Simulation summary

Zr$_{3}$CrAl$_{2}$C$_{2}$ in P3m1, trigonal, Fe$_{\mathrm{Cr}}$ defect, site fraction 1/4 | PBEsol+DMFT | largest persistent d-electron local moment in the paramagnet 0.995 μ_B | highest instantaneous on-site magnetic moment of the d electrons 2.216 μ_B
K$_{2}$CdSnS$_{4}$ in I-42m, tetragonal, (001) surface, 6.7 Å thick layer | DFT-HSE06 | electron affinity (EA) 5.2 eV
ringwoodite (dimagnesium silicate), Lu$_{\mathrm{Mg}}$ defect, site fraction 1/8 | r2SCAN+D3(BJ) (remark: doubtful: differences from other cells or methods may come from unequal k-meshes, smearings or other settings) | largest local spin magnetic moment μ$_{spin}$ 0.192 μ_B
Sr$_{2}$CdO$_{3}$ in P-3m1, trigonal, (10-10) surface, 15.4 Å thick layer | sX-LDA (remark: doubtful: the cells may differ in a second way, such as a distortion that only some of them made, so their differences needn't come from the stated change) | ionisation energy 4.4 eV
Cu2AgInTiSe4 in P-42m | DFT-r2SCAN | formation enthalpy -0.6 eV atom⁻¹
LaYO$_{2}$ in R-3m, rhombohedral | MACE-MPA-0 (machine-learned potential) | polycrystalline shear modulus in the Voigt-Reuss-Hill approximation 45.16 GPa | modulus of elasticity (Hill average) 118.0 GPa | elastic constant C$_{11}$ 151.7 GPa | elastic constant C$_{12}$ 60.72 GPa | elastic constant C$_{13}$ 72.00 GPa | elastic constant C$_{33}$ 223.1 GPa
MgAl$_{2}$B$_{6}$, (10-10)-oriented film, ~14 Å slab cut parallel to {11-20} of the hexagonal parent structure, with Ga occupying the outermost Al sites | SG4 | workfunction 4.7 eV
Ca$_{2}$MgNi$_{2}$O$_{6}$ in Amm2, orthorhombic | SevenNet-l3i5 (machine-learned potential) | cell volume per atom 12 Å³ per atom